{"compound": "Hf₂RuSi₂", "space_group": "No. 12", "method": "DFT-r2SCAN", "⟨ε_2^inter⟩ (800–2500 nm)": 32}
{"compound": "Sr₃MgIn₂", "space_group": "No. 123", "method": "DFT-r2SCAN", "average QTAIM charge of Sr [e]": 1.24, "average QTAIM charge of Mg [e]": -0.91, "average QTAIM charge of In [e]": -1.40}